InGaZnO<sub>4</sub> (amorphous, quench rate = 270 K/ps), Ga atom (bonded to 4 O; 3.32 Å from the defect) at an O vacancy (charge +2; the missing O was bonded to 1 In, 1 Ga and 2 Zn; nearest metals Ga at 2.2 Å, In at 2.4 Å, Zn at 2.7 Å, Zn at 2.9 Å and Ga at 3.3 Å) by r²SCAN (remark: such values missed their lab check; a learned potential made the glass) → ⁷¹Ga C_Q 10.8 MHz, electric-field-gradient (EFG) asymmetry η 0.84